1. Bi1 Mg1 N4 Sb1 Zn1 (Pc, #7): r2SCAN excess enthalpy over a mechanical mixture of Pmn21 Mg₂BiSbN₄ and Pmn21 Zn₂BiSbN₄ 2.310 meV per atom